Calculated properties

Within RPBE, the C_i defect in bcc tantalum (minimum-energy geometry along the jump path) (remark: the same calculation in PBEsol missed its lab check) is found to have a relaxation volume of 8.0 Å³.
Within DFT-r2SCAN, the Ga_i defect in alpha-quartz silica (space group P3_221, no. 154) (minimum-energy geometry along the jump path) (remark: a rival form or path lies close; not checked against measurements) is found to have a relaxation volume in charge state +3 with the Fermi level at the valence band maximum of -3.9 Å³ and a relaxation volume ΔV_rel of the +3 charge state, Fermi energy at the conduction band edge of 40.8 Å³.
Within DD-r²SCAN, the Al_Si defect in diamond cubic silicon (space group Fd-3m, no. 227) (energetically preferred configuration in each charge state) is found to have a relaxation volume in charge state -1 with the Fermi level at the valence band maximum of 5.4 Å³, a relaxation volume ΔV_rel of the -1 charge state, Fermi energy at the conduction band edge of 8.1 Å³, a ∂E^f/∂ε_biax, (001) plane, tensile ε > 0, q = -1, EF = VBM of -42 meV/% and a dE^f/dε under [110] uniaxial tension, charge state -1, EF = EV of -20 meV/%.
Within DFT-r2SCAN, interstitial Si in RhSi (space group Pnma) (in an open site, not as a dumbbell, lowest such form found) is found to have a relaxation volume V_rel calculated with a supercell of 96 lattice sites of 14.8 Å³ and a Bader charge on the interstitial Si atom of 0.73 e.
Within DFT-r2SCAN, the F_C defect in 4H-silicon carbide (energetically preferred configuration in each charge state) (remark: not checked against measurements) is found to have a relaxation volume in charge state +1 with the Fermi level at the valence band maximum of 4.8 Å³, a relaxation volume ΔV_rel of the +1 charge state, Fermi energy at the conduction band edge of 5.2 Å³, a ∂E^f/∂ε_biax, (001) plane, tensile ε > 0, q = +1, EF = VBM of -109 meV/%, a rate of change of the formation energy with uniaxial-stress tensile strain along [100], q = +1, Fermi energy at the valence band edge, lowest value over orientations of -101 meV/% and a strain coefficient of the formation energy (tension positive) for uniaxial loading along [100] with free lateral relaxation, most positive over orientations, charge +1, Fermi level at EV of 71 meV/%.
Sb on Al's site in alpha-Al2O3 (space group R-3c) (in its lowest form at each charge) was studied in DD-r²SCAN (remark: not checked against measurements), where its relaxation volume in charge state +2 with the Fermi level at the valence band maximum equals 9.0 Å³, its relaxation volume ΔV_rel of the +2 charge state, Fermi energy at the conduction band edge equals 25.1 Å³, its ∂E^f/∂ε_biax, (001) plane, tensile ε > 0, q = +2, EF = VBM equals -76 meV/% and its dE^f/dε under [100] uniaxial tension, charge state +2, EF = EV equals -27 meV/%.
Within DD-r²SCAN, the Ti_Si defect in sinoite (disilicon dinitride oxide) (energetically preferred configuration in each charge state) (remark: not checked against measurements) is found to have a relaxation volume in charge state -1 with the Fermi level at the valence band maximum of 13.2 Å³ and a relaxation volume ΔV_rel of the -1 charge state, Fermi energy at the conduction band edge of 3.1 Å³.
Within DD-r²SCAN, the O_i defect in wurtzite gallium nitride (energetically preferred configuration in each charge state) (remark: not checked against measurements) is found to have a defect relaxation volume for q = 0 of 10.3 Å³, a dE_f/dε for biaxial strain in the (001) plane, tension positive, q = 0 of -112 meV/%, a strain sensitivity of the defect formation energy under [100] uniaxial tensile stress, signed minimum over orientations (q = 0) of -57 meV/% and a strain sensitivity of the defect formation energy under [100] uniaxial tensile stress, signed maximum over orientations (q = 0) of 0 meV/%.
Ag on Zr's site in monoclinic ZrO2 (space group P21/c) (in its lowest form at each charge) was studied in DFT-HSE06 (remark: not checked against measurements), where its relaxation volume in charge state -1 with the Fermi level at the valence band maximum equals 3.0 Å³, its relaxation volume ΔV_rel of the -1 charge state, Fermi energy at the conduction band edge equals 3.5 Å³, its ∂E^f/∂ε_biax, (001) plane, tensile ε > 0, q = -1, EF = VBM equals -148 meV/% and its dE^f/dε under [100] uniaxial tension, charge state -1, EF = EV equals -20 meV/%.
Within DFT-PBEsol, N on P's site next to a vacancy of P in zinc-blende InP (space group F-43m) (in the lowest form on its migration path) (remark: a rival form or path lies close; the same calculation in r2SCAN missed its lab check) is found to have a relaxation volume in charge state +1 with the Fermi level at the valence band maximum of -34.4 Å³ and a relaxation volume ΔV_rel of the +1 charge state, Fermi energy at the conduction band edge of -21.5 Å³.
Within DFT-r2SCAN, a nearest-neighbor N_O–V_O pair in InGaZnO4 (IGZO) (space group P2/m, no. 10) (cation-ordered cell, minimum-energy defect configuration for every charge state) (remark: not checked against measurements) is found to have a relaxation volume in charge state +1 with the Fermi level at the valence band maximum of 3.3 Å³, a relaxation volume ΔV_rel of the +1 charge state, Fermi energy at the conduction band edge of 6.5 Å³, a ∂E^f/∂ε_biax, (001) plane, tensile ε > 0, q = +1, EF = VBM of -75 meV/% and a dE^f/dε under [100] uniaxial tension, charge state +1, EF = EV of -62 meV/%.
The V_W defect in W (tungsten) (space group Im-3m, no. 229) was studied in DFT-r2SCAN, where its relaxation volume V_rel calculated with a supercell of 108 lattice sites equals -5.7 Å³ and its vibrational entropy of formation equals 0.7 k_B.